Simulation summary

Q: What does r2SCAN+rVV10 and r2SCAN give for rhombohedral ordered Mg0.5Hg0.5Te (space group R3m) (remark: signs depend on the cell's orientation)?
A: The piezoelectric stress coefficient (e15) is 0.01 C/m², the piezoelectric stress coefficient (e22) is 0.11 C/m², the piezoelectric stress coefficient (e31) is 0.09 C/m² and the piezoelectric stress coefficient (e33) is -0.20 C/m².

Task: estimate the r2SCAN+rVV10 and r2SCAN result for La3Au3Sb4 (space group I-43d) (remark: signs depend on the cell's orientation).
Answer: piezoelectric stress coefficient (e14) -0.45 C/m²

Q: What does r2SCAN+U and HSE06 give for monoclinic FeV3O8 (space group Cm) (remark: signs depend on the cell's orientation)?
A: The piezoelectric stress coefficient (e11) is -0.58 C/m², the piezoelectric stress coefficient (e12) is -0.10 C/m², the piezoelectric stress coefficient (e13) is -0.45 C/m², the piezoelectric stress coefficient (e15) is -0.20 C/m², the piezoelectric stress coefficient (e24) is 0.13 C/m² and the piezoelectric stress coefficient (e26) is 0.21 C/m².

Task: estimate the r2SCAN+U and HSE06 result for Ba4Mn3O7(BO3) (space group Amm2) (remark: signs depend on the cell's orientation).
Answer: piezoelectric stress coefficient (e15) -0.19 C/m², piezoelectric stress coefficient (e24) 0.94 C/m², piezoelectric stress coefficient (e31) -0.26 C/m², piezoelectric stress coefficient (e32) -0.01 C/m² and piezoelectric stress coefficient (e33) 0.06 C/m²

Q: What does r2SCAN+U and HSE06 give for rhombohedral MnCrTi(PO4)3 (space group R3c) (remark: signs depend on the cell's orientation)?
A: The piezoelectric stress coefficient (e15) is -0.09 C/m², the piezoelectric stress coefficient (e22) is 0.05 C/m², the piezoelectric stress coefficient (e31) is -0.09 C/m² and the piezoelectric stress coefficient (e33) is -0.13 C/m².

Q: What does r2SCAN give for Sc3InS6 (space group R3) (remark: signs depend on the cell's orientation)?
A: The piezoelectric stress coefficient (e11) is 0.06 C/m², the piezoelectric stress coefficient (e14) is -0.06 C/m², the piezoelectric stress coefficient (e15) is 0.12 C/m², the piezoelectric stress coefficient (e22) is 0.07 C/m², the piezoelectric stress coefficient (e31) is 0.19 C/m² and the piezoelectric stress coefficient (e33) is -0.09 C/m².

Q: What does r2SCAN+U and HSE06 give for triclinic Ni2FeGeO6 (space group P1) (remark: signs depend on the cell's orientation)?
A: The piezoelectric stress coefficient (e31) is 0.30 C/m², the piezoelectric stress coefficient (e32) is 0.36 C/m², the piezoelectric stress coefficient (e33) is 0.25 C/m², the piezoelectric stress coefficient (e34) is -0.30 C/m², the piezoelectric stress coefficient (e35) is 0.10 C/m² and the piezoelectric stress coefficient (e36) is -0.06 C/m².

Task: estimate the r2SCAN and HSE06 result for monoclinic CuZnV2O7 (space group C2) (remark: signs depend on the cell's orientation).
Answer: piezoelectric stress coefficient (e14) -0.26 C/m², piezoelectric stress coefficient (e16) 0.14 C/m², piezoelectric stress coefficient (e21) -0.19 C/m², piezoelectric stress coefficient (e22) -0.10 C/m², piezoelectric stress coefficient (e23) -0.06 C/m² and piezoelectric stress coefficient (e25) -0.08 C/m²